As2 Ba1 Pd1 Zn1 (No. 12), +2.4% (001) biaxial strain / GGA-PBE / longest distance from As to its first shell of neighbours: 2.677 Å / strain normal to the (001) plane: -1.404 %
As1 Ga1 Sc1 V1 (No. 31), at p = 4 GPa / GGA-PBEsol / longest distance from As to its first shell of neighbours: 3.189 Å / change in volume: -3.014 %
As2 Ga1 In3 P2 (No. 8), -1.6% (010) biaxial strain / GGA-PBE / longest distance from As to its first shell of neighbours: 2.653 Å / strain normal to the (010) plane: 1.100 %
As3 K5 Sn1 (No. 14), +0.5% (001) biaxial strain / GGA-PBEsol / longest distance from As to its first shell of neighbours: 2.725 Å